Calculated properties

Task: estimate the r²SCAN result for Ti15MnC10 [R3m].
Answer: density ρ 4.65 g/cm^3, energy relative to competing phases 67 meV per atom, E$_{coh}$ per atom 6.56 eV per atom and electronic DOS g(E$_F$) 0.39 per eV per atom

Task: estimate the r2SCAN+U result for Li$_2$Zn$_4$Co$_2$Mn$_3$TiO$_{16}$ [P2$_1$] (element: Li).
Answer: mean binding energy E$_b$ of the Li atoms 4.77 eV, average open-circuit voltage (OCV) for full lithium removal 4.77 V, ΔV/V$_0$ on Li insertion (V$_0$ = volume of the Li-free host) 0.4 %, energy of the fully Li-extracted structure relative to competing phases 72 meV per atom and largest linear strain after removal of all lithium 0.5 %

Q: What does r2SCAN+U give for Pr$_2$Co$_2$O$_7$ [Fd$\bar{3}$m] (remark: 4f moments left out)?
A: The magnetic moment is 0.00 μB/atom.

Q: What does r²SCAN give for the (111) surface of C15b MgCu$_4$Sn?
A: The γ$_{surf}$ is 1.41 J/m^2.